First-principles data

amorphous In-Ga-Zn oxide (In:Ga:Zn = 3:1:1), In atom (bonded to 6 O; 3.33 Å from the defect) at an O vacancy holding one H (charge -1; as H on metal; the missing O was bonded to 3 In; nearest metals In at 1.8 Å, In at 1.9 Å, In at 2.1 Å, Ga at 3.5 Å and In at 3.7 Å)
functional: r²SCAN
remark: not checked against measurements; a learned potential made the glass; it may ionize in a larger cell; metals trap two of the electrons, and in HSE06 such forms are almost never as stable as charge +1; without the cell's charged background, about 0.2 eV higher per unit of positive charge; with the core hole its sign may differ
initial-state In 1s core-level binding energy shift relative to the In average in the defect-free film: 0.12 eV
initial-state ΔBE(In 1s) vs. the same atom without the defect: 0.04 eV

a free-standing (11-20) film of 2 cation layers cut from α (corundum, R-3c) Ga2O3, indexed on a 5.0 × 5.0 × 13.4 Å cell, bare
functional: r²SCAN+rVV10
remark: this method missed its lab check; it may have no barrier to the lower form; only metastable
percent change in the distance between cation planes 1 and 2 with respect to the bulk (counting inward from each surface and averaging the two): -2.5 %

gaseous HOCO2
functional: ωB97M-V//ωB97X-D3(BJ)
remark: not checked against measurements; a structure keeps a stray imaginary mode
adiabatic ionization energy (rearranged cation): 11.32 eV

elementary step MoO2Br2* → MoO2Br* + Br* on H-covered Mo(110) with 10.7 preadsorbed H atoms per nm², lateral cell area: 1.12 nm²
functional: harmonic transition-state theory on rev-vdW-DF2
remark: this method missed its lab check on clean surfaces' barriers; it may split as it lands; the layer rearranges into a higher form than its reference, and a lower one may exist; may be too fast, as any rise to the separated fragments isn't counted
lg(k_fwd/s⁻¹) at 200 °C: 10.5
lg(k_fwd/s⁻¹) at 300 °C: 10.9
lg(k_fwd/s⁻¹) at 400 °C: 11.2

trivalent Ge center back-bonded to two Ge atoms and one O atom near the Ge(001)/GeO2 interface, 0.9 Å into the Ge from interface 1, total charge 0, reaction: Ge-H → H in one of that atom's back bonds
functional: r²SCAN + harmonic transition-state theory
remark: one path at one site in one model; only H's modes are counted; no tunnelling; not checked against measurements
deuterium kinetic isotope effect (k_H/k_D) on the forward rate constant at 125 °C: 1.8
deuterium kinetic isotope effect (k_H/k_D) on the forward rate constant at 400 °C: 1.6
KIE (k_H/k_D) of the reverse reaction at 125 °C: 1.4
KIE (k_H/k_D) of the reverse reaction at 400 °C: 1.4

reaction of [In(H2O)6]³⁺ with C3H6NO2⁻ in water to give [In(C3H7NO2)(OH)(H2O)4]²⁺ and H2O, ligand, in any protonation state: β-alaninate
functional: r²SCAN-D4/SMD//B3LYP-D4 with 12 explicit outer waters
remark: the same calculation in ωB97M-V/SMD missed its lab check; the method's mean absolute error on like measurements is 1.9 log units
log10 of the complex formation constant at 25 °C: 10.1

clean Ir(111), surface Ir atom (bonded to 9 Ir, and to In of the adsorbate; level with the adsorbate-free surface's top heavy atom; one of 3 alike) beside reacted InMe3 (split into CH3In (on Ir) and 2 × CH3 (on Ir)), adsorbate coverage of 0.98 per nm²
functional: r²SCAN on r²SCAN+rVV10 geometries
remark: other products may be lower
ground-state Bader charge of Ir: -0.22 e
Ir Bader charge (core-hole state, incl. hole charge): -0.35 e
range (max − min) of Ir 4f7/2 shifts over like atoms in the initial-state approximation: 0.05 eV

amorphous InGaZnO4 surface bearing 6.9 OH per square nanometre, etch step HBr(g) → Br (held as an anion, near the surface but with no covalent bond to it) + H (on 1 O) (HBr splitting its H-Br bond, starting over Ga and O), A = 1.16 nm² per surface cell
functional: r²SCAN+rVV10
remark: not checked against measurements; no saddle was found; one patch of a glass that a learned potential made; the surface is metastable, as it has a lower form
activation barrier relative to the initial state: 0.00 eV

solid-state Al2I6, molecular solid, space group: P21/c, formula units per primitive cell: 2
functional: r²SCAN-D4//rev-vdW-DF2
remark: the same calculation in rev-vdW-DF2 missed its lab check on differences between like compounds; melting and decomposition are ignored; a very soft mode may overstate the entropy and pressure
log₁₀(P_sat/Pa) at 25 °C: 0.7
log₁₀(P_sat/Pa) at 125 °C: 4.6
log₁₀(P_sat/Pa) at 175 °C: 5.9
log₁₀(P_sat/Pa) at 225 °C: 6.9
sublimation temperature at 1 Torr vapor pressure: 327 K

gas-phase reaction Cu(acac)2 + H2O → Cu(OH)(acac) + Hacac, acac: acetylacetonato
functional: PBE0-D3(BJ)
remark: not checked against measurements
298 K reaction enthalpy: 98.0 kJ/mol
entropy of reaction, ΔS_rxn (T = 298 K, P = 1 bar): 59 J/(mol K)

aqueous oxidation of the Si-Si bond of SiH2(OH)-SiH2BH3⁻ (a cluster model of boron-doped silicon) by H2O2, 3 additional explicit water molecules, 1 M etchant, stepwise oxidation, alternative to the lowest pathway found
functional: PBE0-D3(BJ)/SMD//B3LYP-D4
remark: this method missed its lab check
overall free-energy barrier ΔG‡ (25 °C, largest climb from the reactants or any earlier minimum): 110.0 kJ/mol

zinc-blende GaP, Ga(i) defect, charge +2, spin 1/2, about Td symmetry, nucleus: Ga with 4 P at 2.41 Å and 6 Ga at 2.87 Å, part of the defect and with the most spin
functional: PBEsol on HSE06 geometries
spin-up minus spin-down electron count in the atom's Voronoi cell: 0.196 electrons

the reaction CHOH* → COH* + H* on Si-terminated Mo5Si3(110)
functional: RPBE//rev-vdW-DF2
activation barrier relative to the adsorbed reactant: 0.25 eV

P-for-Si substitution at an undercoordinated Si site (three Si–N back bonds, one dangling bond) near the interface in SiO2-capped Si3N4, 2.0 Å from interface 1 on the amorphous Si3N4 side
functional: HSE
remark: one site in one model
net magnetic moment (spin only) in charge state 0: 0.00 Bohr magnetons
nearest-neighbor distance of the P atom, to N, charge state 0: 1.703 Å
q_IAO(P), charge state 0: 0.99 e

interstitial O at the asymmetric 52.2° grain boundary (3 -4 0)/(2 -11 10) (Σ75) in fcc Rh, site ranked 148 of 164 from the most stable by a learned potential, 0.92 solute atoms per nm²
functional: r²SCAN + Landauer transport
remark: this method missed its lab check on pure metals' clean boundaries
ΔRA relative to the clean boundary: 0.038 fΩ m²
specific resistance: 0.452 fΩ m²
mean electron reflection probability for incidence from the (3 -4 0) grain: 51.5 %
mean electron reflection probability for incidence from the (2 -11 10) grain: 51.0 %
Landauer conductance per unit area: 1.135 ×10¹⁵ S/m²

NbAs in I41md, free-standing (001) slab, 1.77 nm thick,, 12 atomic planes, top and bottom surfaces differ, upper one terminated by Nb
functional: RPBE on rescaled r²SCAN geometries
remark: this method missed its lab check on elements' work functions
electron work function W, mean of the top and bottom sides: 4.26 eV